{"formula": "monoclinic NbHf3O8", "sg": "P2/m", "xc": "PBE", "crystallographic density Dx [g/cc]": 8.338, "mean nearest-neighbour distance [Å]": 2.074, "unit-cell parameter a [Å]": 4.874, "b-axis lattice constant [Å]": 3.179, "c [Å]": 9.721, "angle β between the conventional lattice vectors a and c [°]": 90.46}
{"formula": "tetragonal BaO", "sg": "P4/nmm", "xc": "PBE+D3(BJ)", "crystallographic density Dx [g/cc]": 6.244, "mean nearest-neighbour distance [Å]": 2.574, "unit-cell parameter a [Å]": 4.657, "c [Å]": 3.759, "average of the 4 shortest interatomic distances from the Ba site [Å]": 2.574, "expt.": "BaO (halite, Fm-3m): density 6.09 g/cm³ (calculated from molar volume)"}